First-principles data

We ran transition-state theory on r2SCAN+rVV10 on the reaction SiH4(g) + H* → SiH3* + H2(g) (exchange with a surface group; the two bonds swap partners) at a surface Ge atom next to Ge on H-covered Si(001)-2×1 (2.36 nm² cell) (remark: not checked against measurements) and found that its log10 of the reaction rate per free site in s⁻¹ from the gas at 1 Torr and 400 °C is -12.7, its log10 of the reaction rate per free site in s⁻¹ from the gas at 1 Torr and 600 °C is -8.9, its log10 of the reaction rate per free site in s⁻¹ from the gas at 1 Torr and 800 °C is -6.5 and its log10 of the reaction rate per free site in s⁻¹ from the gas at 1 Torr and 1000 °C is -4.8.
When the etch step (*O)2SiF2 + FNO(g) → (*O)SiF3 + *ONO (FNO breaking the Si-O back bond) on α-quartz SiO2(0001) surface with 9.7 geminal OH groups per nm² (lateral cell size: 1.44 nm²) is calculated with transition-state theory on HSE06-D3(BJ)//r2SCAN+rVV10 with a ωB97M-V cluster correction (remark: r2SCAN+rVV10 missed its lab check on barriers; a lower path may exist), the log10 of the reaction rate per free site in s⁻¹ from the gas phase at 1 Torr and 25 °C is -14.1, the log10 of the reaction rate per free site in s⁻¹ from the gas phase at 1 Torr and 250 °C is -7.9, the log10 of the reaction rate per free site in s⁻¹ from the gas phase at 1 Torr and 600 °C is -4.4, the decadic logarithm of the barrier-crossing rate constant in s⁻¹ from the adsorbed state at 25 °C is -7.8, the decadic logarithm of the barrier-crossing rate constant in s⁻¹ from the adsorbed state at 250 °C is 0.2 and the decadic logarithm of the barrier-crossing rate constant in s⁻¹ from the adsorbed state at 600 °C is 4.4.
We ran transition-state theory on r2SCAN+rVV10 on the reaction Ge2H6(g) + H* → GeH3* + GeH4(g) (exchange with a surface group; the molecule's Ge atom gives one of its own H atoms to the leaving group, and takes the surface's) at a surface Si atom on hydrogen-passivated silicon (001) surface with 2×1 periodicity (2.36 nm² simulation cell) (remark: not checked against measurements; a lower path may exist) and found that its log10 of the reaction rate per free site in s⁻¹ from the gas at 1 Torr and 400 °C is -8.4, its log10 of the reaction rate per free site in s⁻¹ from the gas at 1 Torr and 600 °C is -5.8, its log10 of the reaction rate per free site in s⁻¹ from the gas at 1 Torr and 800 °C is -4.1, its log10 of the reaction rate per free site in s⁻¹ from the gas at 1 Torr and 1000 °C is -2.9, its log k (base 10, s⁻¹) referenced to the adsorbed state, T = 400 °C is 0.4 and its log k (base 10, s⁻¹) referenced to the adsorbed state, T = 600 °C is 3.4.
When the etch step (*N)2(*NH)Si(NH2) + H2O(g) → (*N)(*NH)Si(NH2)(OH) + *NH (H2O breaking the Si-N back bond (to *N)) on Si3N4(0001) (β phase) covered by NH2 at 6.0 per nm² and NH at 6.0 per nm² (in-plane supercell area: 1.50 nm2) is calculated with transition-state theory on r2SCAN+rVV10 (remark: this method missed its lab check on barriers; the saddle may be that of another motion), the log10 of the reaction rate per free site (s⁻¹) from the gas at 1 Torr and 25 °C is -29.4, the log10 of the reaction rate per free site (s⁻¹) from the gas at 1 Torr and 250 °C is -16.3, the log10 of the reaction rate per free site (s⁻¹) from the gas at 1 Torr and 600 °C is -9.3, the common logarithm of the elementary-step rate constant in s⁻¹ at 25 °C, referenced to the adsorbed state is -26.0, the common logarithm of the elementary-step rate constant in s⁻¹ at 250 °C, referenced to the adsorbed state is -10.0 and the common logarithm of the elementary-step rate constant in s⁻¹ at 600 °C, referenced to the adsorbed state is -1.6.
When the etch step (*Ge)2(*GeH)GeF + HF(g) → (*Ge)2GeF2 + *GeH2 (HF breaking the Ge-Ge dimer bond) on (100) germanium with a 2×1 dimer reconstruction and every dimer atom singly H-terminated (lateral cell size: 1.28 nm²) is calculated with transition-state theory on rev-vdW-DF2//r2SCAN+rVV10 (remark: r2SCAN+rVV10 missed its lab check on barriers), the log10 of the reaction rate per free site in s⁻¹ from the gas phase at 1 Torr and 25 °C is -10.3, the log10 of the reaction rate per free site in s⁻¹ from the gas phase at 1 Torr and 250 °C is -4.4, the log10 of the reaction rate per free site in s⁻¹ from the gas phase at 1 Torr and 600 °C is -1.2, the decadic logarithm of the barrier-crossing rate constant in s⁻¹ from the adsorbed state at 25 °C is -7.6, the decadic logarithm of the barrier-crossing rate constant in s⁻¹ from the adsorbed state at 250 °C is 1.1 and the decadic logarithm of the barrier-crossing rate constant in s⁻¹ from the adsorbed state at 600 °C is 5.7.